First-principles data

Ge3Si5 (Pm), -2.4% uniaxial strain along [100] / PBE / cell length a 6.639 Å / lattice constant b 3.956 Å / length of lattice vector c 13.00 Å / ρ_calc 3.486 g cm⁻³ / mean distance to the closest neighbouring atom 2.380 Å / minimum distance from Ge to its nearest neighbors 2.377 Å
PdPt3Ge2Si2 (Pm, monoclinic), ε_biax = +1.2% in the (001) plane / PBE / cell length a 5.867 Å / lattice constant b 3.672 Å / length of lattice vector c 6.040 Å / ρ_calc 11.40 g cm⁻³ / mean distance to the closest neighbouring atom 2.484 Å / minimum distance from Si to its nearest neighbors 2.436 Å
Nb4TaVC2N4 (Cm, monoclinic), +1% strain applied along the [100] axis / r2SCAN / cell length a 5.968 Å / lattice constant b 5.664 Å / length of lattice vector c 7.785 Å / ρ_calc 8.791 g cm⁻³ / mean distance to the closest neighbouring atom 2.207 Å / minimum distance from Ta to its nearest neighbors 2.209 Å
ordered GeS1.5Se0.5 (P3m1, trigonal), under 1 GPa pressure / PBE+D3(BJ) / cell length a 3.446 Å / length of lattice vector c 11.34 Å / ρ_calc 4.563 g cm⁻³ / mean distance to the closest neighbouring atom 2.441 Å / mean Ge-site bond distance (CN = 6) 2.450 Å
TaMoS4 (P-6m2, hexagonal), ε_biax = +2.4% in the (0001) plane / PBE+D3(BJ) / cell length a 3.302 Å / length of lattice vector c 11.94 Å / ρ_calc 5.968 g cm⁻³ / mean distance to the closest neighbouring atom 2.451 Å / minimum distance from Ta to its nearest neighbors 2.467 Å / largest Ta–ligand distance in the first coordination shell 2.467 Å
SrZrO3 (Pnma, orthorhombic) / PBEsol / cell length a 5.816 Å / lattice constant b 8.163 Å / length of lattice vector c 5.758 Å / ρ_calc 5.512 g cm⁻³ / mean distance to the closest neighbouring atom 2.173 Å / minimum distance from Zr to its nearest neighbors 2.093 Å; vs experiment: a = 4.088 Å (on the paper's own axes), density = 5.48 g/cm³
ordered Si0.5Ge0.25Sn0.25 (Pmma, orthorhombic), -0.8% strain applied along the [100] axis / LDA / cell length a 3.969 Å / lattice constant b 4.060 Å / length of lattice vector c 11.55 Å / ρ_calc 4.415 g cm⁻³ / mean distance to the closest neighbouring atom 2.434 Å / minimum distance from Si to its nearest neighbors 2.377 Å
In2AlNP2 (P3m1) / PBEsol / cell length a 3.841 Å / length of lattice vector c 9.516 Å / ρ_calc 4.543 g cm⁻³ / mean distance to the closest neighbouring atom 2.278 Å
Be2MgZn2O5 (Cm, monoclinic), ε_biax = +1.5% in the (001) plane / PBEsol / cell length a 16.30 Å / lattice constant b 3.029 Å / length of lattice vector c 4.046 Å / ρ_calc 4.350 g cm⁻³ / mean distance to the closest neighbouring atom 1.767 Å / minimum distance from Zn to its nearest neighbors 1.950 Å
CuGeO2 (P4/nmm, tetragonal) / rev-vdW-DF2 / cell length a 3.742 Å / length of lattice vector c 7.670 Å / ρ_calc 5.201 g cm⁻³ / mean distance to the closest neighbouring atom 1.968 Å
VPt2Si3 (Pmc2_1, orthorhombic), ε_biax = -1.2% in the (001) plane / r2SCAN / cell length a 3.433 Å / lattice constant b 8.985 Å / length of lattice vector c 5.470 Å / ρ_calc 10.34 g cm⁻³ / mean distance to the closest neighbouring atom 2.423 Å / minimum distance from Si to its nearest neighbors 2.384 Å
Zr2GeSiO8 (I-4) / PBEsol / cell length a 4.805 Å / length of lattice vector c 10.50 Å / ρ_calc 5.630 g cm⁻³ / mean distance to the closest neighbouring atom 1.790 Å
ordered Sn0.25Si0.75O2 (Pmm2, orthorhombic), -2% strain applied along the [001] axis / PBE / cell length a 6.260 Å / lattice constant b 6.274 Å / length of lattice vector c 5.570 Å / ρ_calc 5.024 g cm⁻³ / mean distance to the closest neighbouring atom 1.797 Å / minimum distance from Si to its nearest neighbors 1.701 Å
Mo2Co2NiSi4 (P3m1, trigonal), ε_biax = +1.5% in the (0001) plane / PBEsol / cell length a 3.802 Å / length of lattice vector c 9.817 Å / ρ_calc 6.496 g cm⁻³ / mean distance to the closest neighbouring atom 2.322 Å / minimum distance from Si to its nearest neighbors 2.273 Å / largest Si–ligand distance in the first coordination shell 2.774 Å
Hf2ZrS6 (R-3), +2% biaxial strain in the (0001) plane / PBE+D3(BJ) / cell length a 6.377 Å / length of lattice vector c 17.09 Å / ρ_calc 5.303 g cm⁻³ / mean distance to the closest neighbouring atom 2.553 Å / minimum distance from Zr to its nearest neighbors 2.573 Å / largest Zr–ligand distance in the first coordination shell 2.573 Å
Tl2Ga2SbBi3 (Pm), -2.4% biaxial strain in the (001) plane / PBEsol / cell length a 4.338 Å / lattice constant b 4.325 Å / length of lattice vector c 11.98 Å / ρ_calc 9.713 g cm⁻³ / mean distance to the closest neighbouring atom 2.966 Å / minimum distance from Ga to its nearest neighbors 2.785 Å